Crystal & Symmetry & System & Theory & Result \\
\hline
B7As2Sb5 & R3m & - & MACE-MPA-0+D3(BJ) (machine-learned potential) & elastic constant C$_{44}$ 47.86 GPa; polycrystalline Poisson's ratio ν (Hill average) 0.324; H$_{V}$ (empirical estimate) 7.981 GPa; longitudinal sound velocity v$_{l}$ (polycrystalline) 5.880 km s⁻¹; polycrystalline shear wave velocity 3.004 km s⁻¹; Debye temperature from elastic constants 390.5 K \\
Al$_{4}$N$_{3}$P & P$\bar{4}$3m & - & r²SCAN & E$_{f}$ -1.10 eV per atom \\
Zn6Te5S & Cm & - & rVV10 & minimum optical phonon frequency ω$_{min}$ at the Γ point (imaginary modes negative) 27.02 cm^-1 \\
W$_{5}$Ta$_{2}$ & R$\bar{3}$m & - & r²SCAN & E$_{f}$ -0.10 eV per atom \\
La$_{2}$SrS$_{2}$H$_{4}$ & I4/mmm & same cell size and shape as SrAc$_{2}$S$_{2}$H$_{4}$ & PBEsol+D3(BJ)+SOC & minimum optical phonon frequency ω$_{min}$ at the Γ point (imaginary modes negative) 73.91 cm^-1 \\
AgLi$_{4}$Cl$_{5}$ & R$\bar{3}$m & - & HSE & Debye temperature from elastic constants 296.3 K \\
MgRhZn & I4mm & - & SCAN+rVV10 & density of electronic states g(E) within roughly 0.2 eV on either side of the Fermi level 0.238 states/eV per atom; Fermi-surface average of v$_{F}$ 8.038 10⁵ m/s \\
AgCuZn4 & P4/mmm & - & HSE & V/N 17.6 Å³/atom \\